Calculated properties

When the scandium rhodium silicide ScRh₄Si₂ (space group Pnma) is calculated with r2SCAN, the density of states at the Fermi level is 0.39 per eV per atom.